Calculated properties

DFT (r2SCAN) gives La4Ga2Al4SnGe (Imm2) an E_form of -0.72 eV/atom. PET-OMat-S (machine-learned potential) gives AlIn₂P₃ (P6₃22, No. 182) an E_form of 0.00 eV/atom.